r²SCAN gives AgSc2Y in Immm an interband ε2 (0.5 eV) of 72, an interband ε2 (0.75 eV) of 40, an interband ε2 (1 eV) of 27, an interband ε2 (1.25 eV) of 21, an interband ε2 (1.5 eV) of 18 and an interband ε2 (2 eV) of 16.

r2SCAN+U gives MnO6PtSr2 in I4/m an interband ε2 (0.5 eV) of 6.1, an interband ε2 (0.75 eV) of 7.7, an interband ε2 (1 eV) of 7.2, an interband ε2 (1.25 eV) of 5.6, an interband ε2 (1.5 eV) of 7.5 and an interband ε2 (2 eV) of 5.2.

r²SCAN gives AuGa2Pd3 in Ibam an interband ε2 (0.5 eV) of 35, an interband ε2 (0.75 eV) of 19, an interband ε2 (1 eV) of 9.4, an interband ε2 (1.25 eV) of 18, an interband ε2 (1.5 eV) of 31 and an interband ε2 (2 eV) of 20.

r²SCAN gives CaOSiSr2 in P4/mmm an interband ε2 (0.5 eV) of 6.7, an interband ε2 (0.75 eV) of 6.7, an interband ε2 (1 eV) of 6.9, an interband ε2 (1.25 eV) of 7.3, an interband ε2 (1.5 eV) of 7.6 and an interband ε2 (2 eV) of 8.5.

r2SCAN+rVV10 gives La2MgBi in P4/mmm an interband ε2 (3 eV) of 12 and an interband ε2 (5 eV) of 7.5.

r²SCAN gives Ca2YPt9 in R-3m an interband ε2 (3 eV) of 12 and an interband ε2 (5 eV) of 5.9.

r²SCAN gives Ca2Cu3Ge2 in C2/m an interband ε2 (0.5 eV) of 32, an interband ε2 (0.75 eV) of 23, an interband ε2 (1 eV) of 30, an interband ε2 (1.25 eV) of 24, an interband ε2 (1.5 eV) of 27 and an interband ε2 (2 eV) of 16.

r²SCAN predicts that AgAs4La2Pt3 in P-4m2 has an interband ε2 (0.5 eV) of 41, an interband ε2 (0.75 eV) of 35, an interband ε2 (1 eV) of 30, an interband ε2 (1.25 eV) of 21, an interband ε2 (1.5 eV) of 17 and an interband ε2 (2 eV) of 14.

r²SCAN predicts that MgRuSn in Fdd2 has an interband ε2 (3 eV) of 15 and an interband ε2 (5 eV) of 12.

r²SCAN gives As8Ni3Rh in P2/m an interband ε2 (3 eV) of 24 and an interband ε2 (5 eV) of 8.8.

r2SCAN+rVV10 predicts that MnTaTe4 in P-3m1 has an interband ε2 (0.5 eV) of 54, an interband ε2 (0.75 eV) of 27, an interband ε2 (1 eV) of 15, an interband ε2 (1.25 eV) of 13, an interband ε2 (1.5 eV) of 12 and an interband ε2 (2 eV) of 9.6.

r²SCAN predicts that C2NTi8 in C2/m has an interband ε2 (0.5 eV) of 55, an interband ε2 (0.75 eV) of 38, an interband ε2 (1 eV) of 34, an interband ε2 (1.25 eV) of 24, an interband ε2 (1.5 eV) of 20 and an interband ε2 (2 eV) of 19.